First-principles data

When the reaction VI3(g) + e⁻ → VI2⁺(g) + I(g) + 2e⁻ is calculated with CCSD(T)//ωB97X-D3(BJ) (remark: not checked against measurements; some of this molecule's thresholds have a large triples correction; includes a large, rough spin-orbit shift; spin-contaminated), the 0 K thermochemical threshold energy is 10.62 eV.

When (Mg, Si)-codoped w-GaN with Mg on 25% and Si on 25% of cation sites (0 GPa, one Ga24Mg12Si12N48 quasirandom supercell, lowest of the unconstrained ferroelectric switching paths found, 48 formula units) is calculated with r2SCAN+rVV10 (remark: not checked against measurements), the energy barrier for polarization reversal is 109.6 meV per formula unit.

We ran B3LYP-D4/C-PCM with no outer waters on [Cr(C2H3N3)(H2O)5]³⁺(aq) (octahedral, quartet, ligand bound by 1 ring N, protonated at ring N; ligand, in any protonation state: 1,2,4-triazole) and found that its oxygen–hydrogen bond length for the most positive hydrogen is 0.974 Å, its zero-point energy (ZPE) is 496.5 kJ/mol and its coordination number of Cr is 6.

When the nickel–molybdenum neutral-atom pair in isolation (lowest-energy electronic solution found, vs. two non-interacting atoms) is calculated with scalar-relativistic PBE0 (remark: not checked against measurements), the interaction energy at a separation of 0.25 Å is 11862.2 eV, the interaction energy at a separation of 0.3 Å is 7599.5 eV, the interaction energy at a separation of 0.35 Å is 5095.9 eV, the interaction energy at a separation of 0.4 Å is 3543.6 eV, the interaction energy at a separation of 0.45 Å is 2520.8 eV and the interaction energy at a separation of 0.5 Å is 1844.2 eV.

When the Σ5 (310)[001] symmetric tilt grain boundary in bcc Mo is calculated with r²SCAN (remark: not checked against measurements), the work of separation into two free surfaces is 4.90 J/m^2.

We ran rev-vdW-DF2 on the reaction Rh(EtCp)(cod)* → Rh(cod)* + (EtCp)* on Rh(111) (cod: 1,5-cyclooctadiene) (remark: this method puts whole depositions too far uphill) and found that its reaction energy relative to isolated adsorbed species, without coadsorbate interactions is -2.12 eV.

When an O atom (bonded to 1 Ga and 2 Zn at 1.85 to 1.97 Å) in amorphous Ga-Zn oxide (Ga:Zn = 1:1) (defect-free, quenched sample 2) is calculated with r2SCAN with semicore states (remark: such values missed their lab check; a learned potential made the glass), the C_Q (e²qQ/h) of ¹⁷O is 5.80 MHz.

When Rh_6 on clean TiC(100) (no chemical reaction with the support) is calculated with GGA-PBEsol (remark: the same calculation in r2SCAN+rVV10 missed its lab check; a larger cell may hold a lower, longer shape), the energy of the heaped or upright form less the flat-lying form is 1.13 eV.

When an O atom (of a hydroxyl; neighbours In at 2.15 Å (which has 5 O), In at 2.22 Å (7 O); H at 0.980 Å; 0.98 Å from the defect) at interstitial H (charge -1; as a hydroxyl; nearest metals Zn at 2.4 Å, In at 2.7 Å, In at 2.8 Å, Ga at 2.9 Å and In at 3.1 Å) in amorphous InGaZnO_x (In/Ga/Zn molar ratio 2/2/1) is calculated with LAK ΔSCF on r2SCAN geometries (remark: a learned potential made the glass; metals trap two of the electrons, and in HSE06 such forms are almost never as stable as charge +1; without the cell's charged background, about 0.2 eV higher per unit of positive charge), the O 1s binding energy relative to the average for oxygen in the defect-free film is 0.58 eV.

When an isolated pair of neutral Sn and Hf atoms (lowest electronic state found, classical scattering by the repulsive part of the potential, by centre-of-mass energy) is calculated with scalar-relativistic LDA (remark: not checked against measurements), the MTCS at 100 eV is 5.47 Å², the MTCS at 300 eV is 3.52 Å², the MTCS at 1000 eV is 2.02 Å² and the MTCS at 3000 eV is 1.14 Å².

When BH3 on unpassivated, bare Ru(0001) (adsorbed without dissociation, 0.99/nm²) is calculated with r2SCAN+rVV10 (remark: this method missed its lab check), the adsorption energy relative to ½ B2H6 is -2.21 eV.

We ran scalar-relativistic ωB97M-V on the lithium–platinum neutral-atom pair in isolation (lowest-energy electronic solution found, vs. two non-interacting atoms) (remark: not checked against measurements) and found that its interaction energy at a separation of 0.125 Å is 9659.0 eV, its interaction energy at a separation of 0.15 Å is 6858.8 eV, its interaction energy at a separation of 0.2 Å is 3786.3 eV, its interaction energy at a separation of 0.25 Å is 2313.2 eV, its interaction energy at a separation of 0.3 Å is 1519.1 eV and its interaction energy at a separation of 0.35 Å is 1039.8 eV.

When an In atom (neighbours O at 2.03, 2.06, 2.10 and 2.13 Å; nearest metal Zn at 3.08 Å; 2.5 Å from the defect) at an O vacancy (charge +1; the missing O was bonded to 1 In, 1 Ga and 2 Zn; nearest metals Ga at 1.8 Å, Zn at 2.0 Å, In at 2.5 Å, Zn at 2.6 Å and Ga at 3.2 Å) in amorphous InGaZnO_x (In/Ga/Zn molar ratio 1/1/4) is calculated with LAK on r2SCAN geometries (remark: not checked against measurements; a learned potential made the glass; the isotropic part lacks core polarization; this form is never the stable one in HSE06), the isotropic part of the ¹¹⁵In hyperfine tensor is 34.9 MHz, the ¹¹⁵In hyperfine coupling tensor principal component (smallest in magnitude) is 31.3 MHz, the ¹¹⁵In hyperfine coupling tensor principal component (intermediate in magnitude) is 31.6 MHz and the A_max(¹¹⁵In) (hyperfine principal value of largest magnitude) is 41.8 MHz.

When the reaction MoOCl(OH)(g) + e⁻ → MoCl(OH)⁺(g) + O(g) + 2e⁻ is calculated with CCSD(T)//ωB97X-D3(BJ) (remark: not checked against measurements; some of this molecule's thresholds have a large triples correction), the 0 K thermochemical threshold energy is 14.67 eV.

We ran r²SCAN on a beryllium interstitial defect in monoclinic Ga2O3 (at the lowest point of the migration energy curve) (remark: not checked against measurements) and found that its lowest eigenvalue of the elastic dipole tensor in charge state +2, with the Fermi level at the VBM (positive for lattice expansion) is -1.3 eV, its elastic dipole tensor, middle principal component, q = +2, EF at VBM, positive if the defect expands the lattice is 2.8 eV and its P1 in the +2 charge state for EF = Ev (elastic dipole principal values ordered P1 ≥ P2 ≥ P3, positive for dilatation of the crystal) is 9.3 eV.

We ran PBE0-D3(BJ) on r2SCAN+rVV10 geometries on one He atom in amorphous HfO2 (remark: not checked against measurements; a learned potential made the glass; in some cells the top is approximate, as no saddle converged) and found that its median permeation activation energy EP (5 cells, maximum along the most favorable pathway through the glass, measured from the free gas) is 1.85 eV and its activation energy for diffusion, from the most stable site to the top of the easiest path through the glass (median of 5 cells) is 1.58 eV.